First-principles data

PBEsol run on Al4Cu3Mn (P4/mmm, No. 123) finished: stiffness matrix element C13 = 120.8 GPa, stiffness matrix element C33 = 160.4 GPa, stiffness matrix element C44 = 106.8 GPa, max. atomic spin moment m_s = 1.246 μB, ν_VRH = 0.303, longitudinal acoustic velocity (polycrystalline average) = 6.242 km s⁻¹
PBEsol run on Ga4CoRh3 (P4/mmm, No. 123), (110) surface, 6.3 Å film finished: calculated bandgap energy = 0.0 eV
SevenNet-0 (machine-learned potential) run on InY2P (R-3m, No. 166) finished: incompressibility = 65 GPa
PBEsol run on D019 titanium trialuminide, neutral antisite titanium on the aluminum sublattice, 48-atom cell finished: DOS within ~0.4 eV of E_F = 0.590 states/eV per atom
HSE06+D3(BJ) run on Ca2PbI6 (P-31m), neutral O interstitial, 27-atom cell, from the pure elements (remark: doubtful: it includes the strain energy of another functional's geometry) finished: formation enthalpy = -0.4 eV
rVV10 run on TiZrTe4 (P2/m, No. 10), sodium at the zirconium position, 1 in 4 finished: DOS within ~0.4 eV of E_F = 0.451 states/eV per atom
HSE06 run on NiPt3Co2 (P-3, No. 147), neutral missing nickel atom, 36-atom cell (remark: doubtful: the cells may be in different spin or electronic states, so their differences needn't come from the stated change) finished: DOS within ~0.4 eV of E_F = 0.325 states/eV per atom, spin polarization near E_F = -10.34 %, total magnetization of the cell = 36.98 μB, max. atomic spin moment m_s = 2.392 μB
HISS+SOC run on ZnTaTiC (R3m, No. 160), (11-20) surface, 9.2 Å film finished: DOS within ~0.2 eV of E_F = 0.332 states/eV per atom